DFT results

Compound, Case, Theory, Remark, Result
atomic H adsorbed on Mo(110) precovered with 5.3 Br per nm², 1.12 nm² cell, r2SCAN+rVV10//rev-vdW-DF2, the same calculation in rev-vdW-DF2 missed its lab check on clean surfaces, energy of formation from H₂(g) -0.70 eV; adsorption energy penalty vs. the clean surface (positive = weaker binding) 0.11 eV
IrH(CO)₃/Ir(111), -, rev-vdW-DF2, this method missed its lab check, "formation energy referenced to solid Ir and gas-phase CH₄, H₂O and H₂ 3.41 eV"
amorphous indium gallium oxide (In:Ga = 1:2 in atomic ratio) with interstitial chlorine, "at a site where it rests at charge -1 as a chloride ion, with Cl bonded to Ga at 2.45 Å, In at 2.50 Å, In at 2.67 Å, Fermi level at the conduction band minimum, against ½Cl2", DFT (r2SCAN), a learned potential made the glass; not checked against measurements; one site in one model; includes a lasting rearrangement of the glass, formation energy at charge -1 -0.46 eV
F_O defect in a-In-Ga-Zn-O with a cation ratio of In:Ga:Zn = 1:3:6, "at an O site originally bonded to Ga at 1.82 Å, Zn at 1.87 Å, Zn at 1.94 Å, Fermi level at the conduction band minimum, against ½F2 and ½O2", DFT (r2SCAN), a learned potential made the glass; not checked against measurements; one site in one model; in a larger cell the conduction band may take its electrons, formation energy at charge -1 0.91 eV
F_O defect in a-In-Ga-Zn-O with a cation ratio of In:Ga:Zn = 3:2:1, "at an O site originally bonded to Ga at 1.84 Å, In at 2.08 Å, In at 2.11 Å, Fermi level at the conduction band minimum, against ½F2 and ½O2", HISS, a learned potential made the glass; not checked against measurements; one site in one model, formation energy at charge +1 -0.74 eV
an interstitial N2 molecule in amorphous Ga2O3, "mean over sites beside voids, Fermi level at the conduction band minimum, against N2 gas", DFT (r2SCAN), a learned potential made the glass; not checked against measurements; without dispersion, formation energy at charge 0 0.80 eV
RuH(PF₂)/Ru(0001), -, rev-vdW-DF2, this method missed its lab check, "formation energy referenced to solid Ru and gas-phase HF, PH₃ and H₂ -2.02 eV"
"SiH(ads) on Si-terminated TiSi₂(111), C54 phase", -, optB88-vdW//rev-vdW-DF2, the same calculation in rev-vdW-DF2 missed its lab check, formation energy relative to SiH₄(g) and H₂(g) 0.01 eV
F on O's site in amorphous In-Ga oxide (In:Ga = 1:1), "at an O site originally bonded to Ga at 1.84 Å, Ga at 1.85 Å, In at 2.18 Å, Fermi level at the conduction band minimum, against ½F2 and ½O2", DD-PBE0, a learned potential made the glass; not checked against measurements; one site in one model, formation energy at charge +1 0.12 eV; formation energy at charge -1 1.21 eV
CH₃CH₂CH₂/Rh(111), -, rev-vdW-DF2, this method missed its lab check, formation energy relative to CH₄(g) and H₂(g) 1.50 eV
CH₂CH adsorbed on the Co/Si-terminated CoSi(100) surface, -, optB88-vdW//rev-vdW-DF2, the same calculation in rev-vdW-DF2 missed its lab check, formation energy relative to CH₄(g) and H₂(g) 1.40 eV
O-site Cl dopant in a-InGaZnO₄, "at an O site originally bonded to Ga at 1.83 Å, Ga at 1.85 Å, Zn at 1.96 Å, Fermi level at the conduction band minimum, against ½Cl2 and ½O2", DD-PBE0, a learned potential made the glass; not checked against measurements; one site in one model, formation energy at charge +1 2.37 eV